Computed values

With r²SCAN, we obtain for Pr$_{3}$Au$_{4}$Si$_{4}$ (space group Immm, No. 71) (remark: 4f moments left out) a net moment of 0.00 μB per atom.